At the HSE06 hybrid DFT level, V_O near the a-SiO₂/a-InGaZnO₄ interface, model 2 (5.7 Å into the amorphous SiO2 from interface 2) (remark: one site in one model; one charge is only metastable; includes a wider rearrangement of the stack; this method missed its lab check) shows a thermodynamic transition level ε(+2/+1) relative to the valence band maximum of amorphous InGaZnO₄ of 4.43 eV and a thermodynamic transition level ε(+2/0) relative to the valence band maximum of amorphous InGaZnO₄ of 3.39 eV.
At the DD-PBE0 on HSE06 geometries level, the aluminum-vacancy pair (Al(Mg)–V(Mg)) in magnesia (charge +1, spin 1, about C2v symmetry, nucleus: Mg with 6 O at 2.01 to 2.23 Å, 2.23 Å from the atom with the most spin, mean of 2 alike) shows an e²qQ/h for ²⁵Mg of 7.11 MHz and a net spin within the atom's Voronoi cell of 0.010 electrons.
At the ωB97X-D3(BJ) level, the reactant complex of the gas-phase ligand exchange Ti(CH3CH(CH3)O)4 + SiH2Cl2 → Ti(CH3CH(CH3)O)3Cl + SiH2ClOCH(CH3)2 (singlet) shows a distance between the Ti and O atoms whose bond is broken in the reaction of 1.83 Å, a Ti–O Mayer BO (bond cleaved in the reaction) of 0.81, a distance between the Si and Cl atoms whose bond is broken in the reaction of 2.05 Å, a Si–Cl Mayer BO (bond cleaved in the reaction) of 1.11, a titanium–chlorine distance for the bond that the reaction forms of 4.41 Å and a Mayer bond order (MBO) of the Ti–Cl bond created during the reaction of 0.00.
According to rev-vdW-DF2, an ordered monolayer of the alcohol C18H38O (R-OH → RO* + H*, R = octadecyl, H* on a surface anion) on bare tetragonal SrTiO3(001), SrO-ended (3.3 molecules per nm², 1 per cell) (remark: this kind of calculation missed its lab check; such tilts were far too large) has a polar angle of the tail axis measured from the substrate normal of 55 deg.
At the r²SCAN+rVV10 level, a bilayer of MoSSe (Se-Mo-S from the bottom) on MoSSe (S-Mo-Se from the bottom) with its upper layer shifted 1/6 of the cell's long diagonal from AbA AbA stacking (at -4% biaxial strain, sites lettered from the bottom, anions in capitals, AbA BcB is at 1/3) (remark: not checked against measurements) shows a relative energy with respect to AbA BcB stacking of 33.33 meV per unit cell, a vdW gap d_vdW (atomic plane to atomic plane) of 3.649 Å and an electrostatic potential difference (vacuum above minus vacuum below) of -3.5 mV.
According to rev-vdW-DF2, an ordered monolayer of the phosphonic acid C18H39O3P (R-PO(OH)2 → RPO3* + H2, R = octadecyl) on bare Rh(111) (3.22 molecules per nm², 1 per cell) (remark: not checked against measurements) has an average reaction energy per adsorbate (uncoated surface and gas as reference, negative = favourable) of -2.22 eV, an area-normalized reaction energy with respect to the uncoated substrate and the vapor (negative values favorable) of -7.1 eV/nm² and a work function Φ of the uncoated substrate of 5.46 eV.
According to HSE06 on r²SCAN+rVV10 geometries, wurtzite ZnO co-doped with Li (8.33% of cation sites) and Y (8.33% of cation sites) (stress-free, one quasi-random Zn40Li4Y4O48 cell, lowest unconstrained path found for polarization reversal in 48 formula units) (remark: not checked against measurements) has an activation barrier for ferroelectric switching of 41.0 meV per formula unit.
According to r²SCAN on HSE06 geometries, the germanium-oxygen pair (Ge(Y)–Oᵢ) in cubic yttria (charge 0, spin 1/2, on the Y site with 6 O at a mean 2.28 Å, about C1 symmetry) (remark: this charge is never the stable one) has a net spin magnetization summed over all Ge sites of 0.01 electrons, a net spin magnetization summed over all O sites of 1.01 electrons and a net spin magnetization summed over all Y sites of -0.03 electrons.